DFT results

With r²SCAN, we obtain for Co_Sc at the Σ3 (112)[1-10] STGB in L1₂ Al$_{3}$Sc (GB solute coverage = 1.22 atoms nm⁻²) (remark: the functionals differ on the solute's moment) a magnetic moment of the Co solute of 0.45 μB.